Simulation summary

Compound; Space group; System; Theory; Remark; Result
amorphous In-Zn mixed oxide with a molar In-to-Zn ratio of 1:2; -; "O atom (bonded to 2 In and 2 Zn; 3.70 Å from the defect) at an O vacancy (charge 0; the missing O was bonded to 1 In and 3 Zn; nearest metals In at 1.9 Å, Zn at 2.0 Å, Zn at 2.5 Å, Zn at 2.6 Å and Zn at 3.3 Å)"; HSE06 on r2SCAN geometries; "such values missed their lab check; a learned potential made the glass; the structure isn't a minimum in HSE06; includes a lasting rearrangement of the glass"; quadrupole coupling C_Q of ¹⁷O 2.94 MHz
gold; Fm-3m; substitutional Ti dopant (TiAu); GGA-PBEsol; -; "local moment on the solute 0.0 μB; change in the total moment from the defect 0.0 μB"
[Ni(C6H5O7)(H2O)3]⁻ = [Ni(C6H5O7)(OH)(H2O)2]²⁻ + H⁺ (aqueous); -; ligand, in any protonation state: citrate; ωB97M-V/SMD//B3LYP-D4 with 12 explicit outer waters; "this method missed its lab check; the method's mean absolute error on like measurements is 1.6 log units"; "pKa at 25 °C 10.9; standard Gibbs energy of reaction at 25 °C 62.4 kJ/mol"
Cl/Si(100)-(2×1) (1 ML, one Cl per dimer atom); -; "O atom (in Cl2MoO2; bonded to Mo, and to Si of the surface) of reacted MoO2Cl2 (turned into Cl3MoO2 (with Cl from the slab, on Si)), areal coverage of 0.85 per square nanometer"; r2SCAN ΔSCF on r2SCAN+rVV10 geometries; "not checked against measurements; other products may be lower"; initial-state part of the O 1s shift (relative to O bonded to Mo in gaseous MoO2Cl2) 0.15 eV